Crystal  Symmetry  Case  Theory  Remark  Result
LaScIn₂O₆  R-3  ε_[11-20] = +0.8%, uniaxial  r2SCAN  -  strain energy per atom 0.547 meV atom⁻¹; axial stress under uniaxial loading (tensile positive) 1.450 GPa
ordered In₀.₅Al₀.₂₅Ga₀.₂₅As₀.₅Sb₀.₅  Pm  -3% (001) biaxial strain  r2SCAN  -  strain energy per atom 19.08 meV atom⁻¹; avg. in-plane stress (+ = tension) -3.531 GPa
AgCuAl₂O₄  P-6m2  -1% (0001) biaxial strain  PBEsol  -  strain energy per atom 2.866 meV atom⁻¹; avg. in-plane stress (+ = tension) -3.779 GPa
SrBi2O4  R-3m  +4.5% uniaxial strain along [11-20]  r2SCAN+D3(BJ)  doubtful: this method may have relaxed the cell to another structure than the given one  strain energy per atom 0.001 meV atom⁻¹; axial stress under uniaxial loading (tensile positive) 1.295 GPa
SnGe6Si  I-4  +3% biaxial strain in the (001) plane  SevenNet-0 (machine-learned potential)  -  strain energy per atom 7.181 meV atom⁻¹; avg. in-plane stress (+ = tension) 1.556 GPa
Na₃TeF  Pm-3m  -1.6% (001) biaxial strain  WC  -  strain energy per atom 2.288 meV atom⁻¹; avg. in-plane stress (+ = tension) -1.176 GPa
hexagonal diamond Si  P6₃/mmc  uniaxially strained by +1% along [0001], zero transverse strain  LDA  -  strain energy per atom 1.316 meV atom⁻¹; axial stress under uniaxial loading (tensile positive) 2.133 GPa
ilmenite-type MgGeO₃  R-3  +3% biaxial strain parallel to (10-10), zero out-of-plane strain  OFR2  -  strain energy per atom 20.42 meV atom⁻¹; avg. in-plane stress (+ = tension) 10.94 GPa